Formula; System; Method; Remark; Result
Si-terminated IrSi(011) surface with one Si atom at 4.5 Å depth replaced by F; axes chosen so that b < a < c; RPBE on rescaled rev-vdW-DF2 geometries; the same calculation in rev-vdW-DF2 missed its lab check on pure metals; ΔE for host + HF(g) → host with F replacing one Si + ½ H2(g) + Si(s) 4.66 eV
Br_Al in IrAl(110) (top surface layer, Al/Ir-terminated); Br moves off-site on relaxation; r²SCAN+rVV10 on rescaled rev-vdW-DF2 geometries; the same calculation in rev-vdW-DF2 missed its lab check on pure metals; "ΔE for host + HBr(g) → host with Br replacing one Al + ½ H2(g) + Al(s) 1.62 eV; E_seg (vs. equivalent site 4.4 Å deep, negative when this site is preferred) -6.39 eV"
substitutional Ni at a site 2.1 Å below the Mo(110) surface; -; BEEF-vdW on rescaled rev-vdW-DF2 geometries; the same calculation in rev-vdW-DF2 missed its lab check on pure metals; "energy change on replacing one Mo with Ni (solid Mo and ferromagnetic solid Ni reservoirs) 0.78 eV; E_seg (vs. equivalent site 4.4 Å deep, negative when this site is preferred) -0.06 eV"
NbSi2(10-12) slab with one Hf atom substituted at the Nb site 0.7 Å below its Si-terminated surface; -; RPBE on rescaled rev-vdW-DF2 geometries; the same calculation in rev-vdW-DF2 missed its lab check on pure metals; "E_sub (Hf replacing Nb, solid Hf and Nb as references) 0.12 eV; E_seg (vs. equivalent site 4.1 Å deep, negative when this site is preferred) -0.21 eV"
Ga_Al in CoAl(110) (top surface layer, Al/Co-terminated); -; RPBE on rescaled rev-vdW-DF2 geometries; the same calculation in rev-vdW-DF2 missed its lab check on pure metals; "energy change on replacing one aluminum atom with gallium drawn from gaseous GaH3 less 3/2 H2, the removed atom going to solid aluminum -1.01 eV; E_seg (vs. equivalent site 4.1 Å deep, negative when this site is preferred) -0.53 eV"
single Mo-for-Ni substitution 4.0 Å under the mixed Ni–Si termination of NiSi(111); axes chosen so that b < a < c; r²SCAN+rVV10 on rescaled rev-vdW-DF2 geometries; the same calculation in rev-vdW-DF2 missed its lab check on pure metals; formation energy of substitutional Mo on the Ni site, referenced to solid Mo and ferromagnetic solid Ni 1.52 eV
Cu substituting for one Mo atom at a depth of 1.1 Å in Si-terminated tetragonal MoSi2(112); -; rev-vdW-DF2; "this method missed its lab check on pure metals; metastable, as a structure with a displaced host atom lies lower"; "E_sub (Cu replacing Mo, solid Cu and Mo as references) 2.28 eV; E_seg (vs. equivalent site 5.0 Å deep, negative when this site is preferred) -0.57 eV"
substitutional Ga on one Si site 0.5 Å below the Si-terminated (112) surface of tetragonal WSi2; -; BEEF-vdW on rescaled rev-vdW-DF2 geometries; the same calculation in rev-vdW-DF2 missed its lab check on pure metals; "energy change on replacing one silicon atom with gallium drawn from gaseous GaH3 less 3/2 H2, the removed atom going to solid silicon -1.32 eV; E_seg (vs. equivalent site 4.4 Å deep, negative when this site is preferred) -0.70 eV"
substitutional N at a site 3.8 Å below the Ir(100) surface; N moves off-site on relaxation; r²SCAN+rVV10 on rescaled rev-vdW-DF2 geometries; "the same calculation in rev-vdW-DF2 missed its lab check on pure metals; the real surface reconstructs, unlike this one"; energy change on replacing one iridium atom with nitrogen drawn from gaseous NH3 less 3/2 H2, the removed atom going to solid iridium 4.94 eV
substitutional Sn at a site 2.3 Å below the Pd(111) surface; -; r²SCAN+rVV10 on rescaled rev-vdW-DF2 geometries; the same calculation in rev-vdW-DF2 missed its lab check on pure metals; "impurity formation energy E_form for Sn in place of Pd, relative to the elemental solids α-Sn and Pd -2.53 eV; E_seg (vs. equivalent site 4.5 Å deep, negative when this site is preferred) -0.15 eV"
substitutional As at a lattice site 3.9 Å below the stepped Ru(10-15) surface; -; r²SCAN+rVV10 on rescaled rev-vdW-DF2 geometries; the same calculation in rev-vdW-DF2 missed its lab check on pure metals; energy change on replacing one ruthenium atom with arsenic drawn from gaseous AsH3 less 3/2 H2, the removed atom going to solid ruthenium 0.15 eV
ruthenium replacing one silicon atom in the topmost atomic plane of the cobalt/silicon-terminated (100) surface of CoSi; -; RPBE on rescaled rev-vdW-DF2 geometries; "the same calculation in rev-vdW-DF2 missed its lab check on pure metals; the clean slab may be magnetic"; E_sub (Ru replacing Si, solid Ru and Si as references) 2.09 eV
Sn_Al in NiAl(110) (top surface layer, Al/Ni-terminated); -; rev-vdW-DF2; this method missed its lab check on pure metals; "impurity formation energy E_form for Sn in place of Al, relative to the elemental solids α-Sn and Al 0.03 eV; E_seg (vs. equivalent site 4.2 Å deep, negative when this site is preferred) -1.57 eV"
single Ta-for-Al substitution 2.2 Å under the mixed Al–Rh termination of RhAl(110); -; r²SCAN+rVV10 on rescaled rev-vdW-DF2 geometries; the same calculation in rev-vdW-DF2 missed its lab check on pure metals; "E_sub (Ta replacing Al, solid Ta and Al as references) 1.12 eV; E_seg (vs. equivalent site 4.3 Å deep, negative when this site is preferred) -0.53 eV"
substitutional Ni at the Ru site 0.2 Å below the Ru/Si-terminated (110) surface of CsCl-type RuSi; -; rev-vdW-DF2; this method missed its lab check on pure metals; "energy change on replacing one Ru with Ni (solid Ru and ferromagnetic solid Ni reservoirs) 0.27 eV; E_seg (vs. equivalent site 4.2 Å deep, negative when this site is preferred) -0.73 eV"
substitutional I at a site 1.8 Å below the Cu(100) surface; -; rev-vdW-DF2; "this method missed its lab check on pure metals; metastable, as the impurity lies over 1 eV lower away from the site"; "ΔE for host + HI(g) → host with I replacing one Cu + ½ H2(g) + Cu(s) 2.34 eV; E_seg (vs. equivalent site 5.4 Å deep, negative when this site is preferred) 0.13 eV"
Zr in place of one Si atom 4.6 Å below the Si-terminated NiSi2(111) surface; -; RPBE on rescaled rev-vdW-DF2 geometries; the same calculation in rev-vdW-DF2 missed its lab check on pure metals; E_sub (Zr replacing Si, solid Zr and Si as references) 0.13 eV
Al/Sc-terminated Al3Sc(111) with one Sc atom 4.9 Å below the surface replaced by Hf; -; rev-vdW-DF2; this method missed its lab check on pure metals; E_sub (Hf replacing Sc, solid Hf and Sc as references) 0.19 eV
B_Ta in ε-TaN(10-11) (N termination, site depth 3.7 Å); B moves off-site on relaxation; r²SCAN+rVV10 on rescaled rev-vdW-DF2 geometries; the same calculation in rev-vdW-DF2 missed its lab check on pure metals; energy change on replacing one tantalum atom with boron drawn from gaseous BH3 less 3/2 H2, the removed atom going to solid tantalum 3.83 eV
CoSi2(111) slab with one O atom substituted at the Co site 0.7 Å below its Si-terminated surface; O moves off-site on relaxation; rev-vdW-DF2; "this method missed its lab check on pure metals; the thin clean slab is slightly more stable with its upper planes slid"; "substitution energy E_sub with μ_O = E(H2O) − E(H2) in the gas phase and μ_Co from FM bulk Co 1.20 eV; E_seg (vs. equivalent site 3.8 Å deep, negative when this site is preferred) -0.75 eV"
Mo substituted at the Ti position in non-crystalline TiB2; average over sites; PBEsol on r²SCAN geometries; "not checked against measurements; a learned potential made the glass"; formation energy of the substitutional atom, bulk Mo and Ti references 0.96 eV
F in place of one Pt atom 4.0 Å below the Si-terminated PtSi(011) surface; axes b < a < c, F relaxes off the site; rev-vdW-DF2; this method missed its lab check on pure metals; ΔE for host + HF(g) → host with F replacing one Pt + ½ H2(g) + Pt(s) 2.11 eV
Ge in place of one Al atom 4.7 Å below the Al-terminated θ-CuAl2(001) surface; -; r²SCAN+rVV10 on rescaled rev-vdW-DF2 geometries; "the same calculation in rev-vdW-DF2 missed its lab check on pure metals; not fully relaxed; run without spin, though it may be magnetic"; E_sub (Ge replacing Al, solid Ge and Al as references) 0.60 eV
F in place of one Ti atom 4.2 Å below the TiN(100) surface; F moves off-site on relaxation; r²SCAN+rVV10 on rescaled rev-vdW-DF2 geometries; "the same calculation in rev-vdW-DF2 missed its lab check on pure metals; run without spin, though it may be magnetic"; ΔE for host + HF(g) → host with F replacing one Ti + ½ H2(g) + Ti(s) 6.00 eV